Calculated properties

Task: estimate the TASK on r2SCAN geometries result for 4H-SiC (P63mc) with a substitutional Te concentration of 1.0×10²¹/cm³ (2.08% of Si lattice sites) (neutral dopants periodically arranged on hexagonal sites (4 C neighbors, symmetry 3m), undoped lattice constants from r2SCAN, SOC omitted) (remark: not checked against measurements; another form is close in energy, and other methods may prefer it).
Answer: shift of the valence band edge on doping (aligned at the host's cores) -0.039 eV, spectral weight kept by the valence band edge 98 % and share of the valence band edge on Te 0.6 %

Q: What does DFT (r2SCAN) give for InGaZnO4:Ti (R3m) at a doping concentration of 4.9×10²⁰ cm⁻³ (4% of Ga replaced) (gallium and zinc occupying different crystal layers, neutral dopant superlattice, r2SCAN cell parameters of the undoped host, SOC excluded) (remark: not checked against measurements)?
A: The shift of the valence band edge on doping (aligned at the host's cores) is -0.019 eV, the spectral weight kept by the valence band edge is 96 %, the share of the valence band edge on Ti is 0.1 %, the shift of the conduction band edge on doping (aligned at the host's cores) is 0.024 eV, the spectral weight kept by the conduction band edge is 99 % and the share of the conduction band edge on Ti is 0.3 %.